DFT results

Ta4MoC5 (R-3m), (10-10)-plane biaxial strain: -0.75% / CHGNet 0.3.0 (machine-learned potential) / volume 11 Å³/atom
TaNbN (Cm), (001)-plane biaxial strain: +1.6% / MACE-MPA-0 (machine-learned potential) / volume 14 Å³/atom
orthorhombic MnAl6, +2.25% equibiaxial strain in (001), other strain components zero / PBE / density of states within about 0.4 eV of the Fermi level 0.357 states/eV per atom / energy relative to the unstrained cell 11.52 meV/atom / mean in-plane stress, positive in tension 5.084 GPa
GaTe, sheet, -2% biaxial strain in its plane / LDA / electron affinity 4.0 eV
RuSi (P63/mmc), started as wurtzite / PBE (remark: doubtful: it includes the strain energy of another functional's geometry) / energy relative to the P213 structure 596.2 meV/atom
GaAl3As4 (P-3m1), -1.2% biaxial strain in the (11-20) plane / PBEsol / lattice constant a 3.725 Å / lattice constant c 11.95 Å / density 5.145 g/cm³ / mean distance to the nearest neighbour 2.607 Å / shortest distance from As to its first shell of neighbours 2.597 Å / longest distance from As to its first shell of neighbours 2.679 Å
K2NaAlF6 (Fm-3m), (111)-plane biaxial strain: -0.75% / PBEsol / energy relative to the unstrained cell 0.453 meV/atom / mean in-plane stress, positive in tension -0.711 GPa
YGaN2 (P3m1) / SCAN / volume 15 Å³/atom
ScInSi2O7 (C2), (010)-plane biaxial strain: -1% / PBE / electron effective mass 0.55 m_e
Cu2Ge2Se3Te (Pm) / LDA / density of states within about 0.2 eV of the Fermi level 0.440 states/eV per atom
InSi2VO8 (I-4m2) / RPBE / formation energy -1.9 eV/atom
epsilon-Cu3Sn (Pmmn), (001)-plane biaxial strain: +3.6% / r2SCAN / density of states within about 0.2 eV of the Fermi level 0.243 states/eV per atom / mean in-plane stress, positive in tension 4.733 GPa